Simulation summary

crystal & case & method & remark & result \\
\hline
Co substituting for Cu at the coincidence interface of Al-terminated θ-CuAl2(001) with Ti(0001) & one solute atom per 1.08 nm², matched at 3:15 surface cells, rotated by 15°, Ti strained by 0.1% and -3.6% & r2SCAN meta-GGA & not checked against measurements; an idealized interface, with no sites tried inside the Ti; the partner has distorted; the host has moments that may be an artifact; the interface was relaxed in a higher electronic state; the conductor would break within itself first; the fracture surfaces are metastable & free-surface segregation energy from a substitutional site in bulk CuAl2 (negative if bound) (solute on the Ti fracture surface) 1.80 eV \\
Mg substituting for Al at the coincidence interface of Al-terminated θ-CuAl2(001) with two sheets of graphene & one solute atom per 1.08 nm², matched at 3:20 surface cells, rotated by 15°, graphene strained by 3.5% and -0.4% & r²SCAN+rVV10 & not checked against measurements; an idealized interface, with no sites tried inside the graphene & free-surface segregation energy from a substitutional site in bulk CuAl2 (negative if bound) (solute on the CuAl2 fracture surface) -0.41 eV \\